First-principles data

compound  symmetry  system  method  result
Al$_{3}$In$_{2}$N$_{8}$Sc$_{3}$  P2/m, monoclinic  aluminum-site silicon (site 1 of 2), 1/6 substitution  r²SCAN  cell parameter a 5.356 Å; cell length b 6.222 Å; lattice constant c 5.332 Å; average distance from the impurity site to the 6 nearest atoms 2.003 Å; per-atom volume change ΔV/V$_{0}$ -0.636 %
Hf$_{3}$N$_{4}$TiZr$_{8}$  C2/m, monoclinic  -  optB88-vdW  theoretical band gap 0.0 eV